compound  space group  system  method  remark  result  measured
Ba2IrZnO6  #225  (001)-plane biaxial strain: +1%  GGA-PBEsol  not the ground state  largest spin moment on one atom 1.101 μB; energy relative to the unstrained cell 1.345 meV/atom; mean in-plane stress, positive in tension 1.677 GPa  -
LiFeO$_2$  P2/c  -  HSE  -  largest spin moment on one atom 4.074 μB  LiFeO2 (tetragonal, I41/amd): ordered moment = 4.5 μB (for Fe, 77 K)
Cu$_2$MoBr$_6$  R$\bar{3}$  +1.2% (0001) biaxial strain  HSEsol  -  largest spin moment on one atom 1.725 μB  -
MgVI$_4$  R$\bar{3}$m  -  optB88-vdW+U  -  largest spin moment on one atom 2.734 μB  -
K$_2$MnCl$_4$Br$_2$  I4/mmm  +2.4% (001) biaxial strain  EV93  -  largest spin moment on one atom 3.024 μB  -
LiLa2FeO6  R-3  -  r2SCAN+rVV10  not the ground state  largest spin moment on one atom 2.448 μB  -
Mn3Si  Fm-3m  -  r2SCAN+rVV10  doubtful: the run may have ended in a false, metastable or unconverged electronic or spin state  largest spin moment on one atom 1.700 μB  ordered moment = 0.2 μB (Heusler type, for Mn, Mn II site, approximate)
MnTe  P63mc  on the lattice of CdTe  r²SCAN  -  largest spin moment on one atom 4.701 μB  unstrained MnTe (NiAs type, P63/mmc): ordered moment = 5 μB (for Mn)